DFT results

With r2SCAN+rVV10, we obtain for a surface Sn atom (bonded to 5 O, and to Cl of the adsorbate; 1.3 Å below the adsorbate-free surface's top heavy atom) beside the adsorbed product of the step HfCl4 → HfCl3* + Cl* on pristine rutile SnO2(110) (coverage 0.78 per nm²) (remark: the product may have lower forms) a distance from Sn to its nearest bonded O neighbour of 2.06 Å, a maximum bond distance r_max(Sn–O) of 2.12 Å and a length of the Sn-Cl bond to the adsorbed species of 2.36 Å.